CuGaBr4 in I-4
functional: AM05
remark: without LO-TO splitting
top zone-centre optical mode: 255 cm⁻¹

Y4IrNi3 in I4/mmm
functional: SevenNet-l3i5 (machine-learned potential)
remark: without LO-TO splitting
top zone-centre optical mode: 205 cm⁻¹

La2N3 in P-3m1
functional: LDA
remark: without LO-TO splitting
top zone-centre optical mode: 386 cm⁻¹

Ca2ScMoO6 in C2/m
functional: MACE-MPA-0 (machine-learned potential)
remark: without LO-TO splitting
top zone-centre optical mode: 729 cm⁻¹

CsSnH in P21/m
functional: r2SCAN
remark: without LO-TO splitting
top zone-centre optical mode: 1544 cm⁻¹

Sr2ZrO2S2 in I4/mmm
functional: SevenNet-0 (machine-learned potential)
remark: without LO-TO splitting
top zone-centre optical mode: 418 cm⁻¹

PbHg3Te4 in I-42m
functional: SevenNet-0 (machine-learned potential)
remark: without LO-TO splitting
top zone-centre optical mode: 119 cm⁻¹

CdHg2Zn2Te5 in R3m
functional: Stillinger-Weber (force field)
remark: without LO-TO splitting
top zone-centre optical mode: 267 cm⁻¹

Co4SSe3 in Pmn21
functional: PET-OMat-S (machine-learned potential)
remark: without LO-TO splitting
top zone-centre optical mode: 458 cm⁻¹

Mg2TiCd in P4/mmm
functional: PBEsol
remark: without LO-TO splitting
top zone-centre optical mode: 296 cm⁻¹

Co2NiSn in P4/mmm
functional: GAM
remark: without LO-TO splitting
top zone-centre optical mode: 272 cm⁻¹

Li2ZnSnS4 in P-42c
functional: MACE-MPA-0 (machine-learned potential)
remark: without LO-TO splitting
top zone-centre optical mode: 396 cm⁻¹